Calculated properties

Crystal  Theory  Energy depth of the first captured electron [eV]  Optical ionization energy of the first trapped electron [eV]  Defect correlation energy U [eV]  E_b [eV]
threefold vacancy beside Mg in HfO2 at Δμ(O) = −2 eV  HSE06  1.30  2.50  0.684  1.83